At the r²SCAN level, an O vacancy with added 2 H near the interface of HfO2/SiO2 on Si0.75Ge0.25(001) strained to Si (in a-SiO2, 0.1 Å from Si0.75Ge0.25/SiO2 interface 1 at the top Si0.75Ge0.25(001) surface) (remark: one site in one model; shallow levels aren't counted) shows a charge state with the lowest formation energy at every Fermi level in the Si0.75Ge0.25 gap of 0.00 e.
According to HSE, a Si dangling bond (backed by three Si, a centre of the Pb family) with added F near the interface of SiO2 on strained Si0.75Ge0.25(110), lattice-matched in-plane to Si (located in Si0.75Ge0.25, interface 2 at a distance of 0.8 Å) (remark: one site in one model; shallow levels aren't counted; a lower structure may be missing) has a charge state with the lowest formation energy at every Fermi level in the Si0.75Ge0.25 gap of 0.00 e.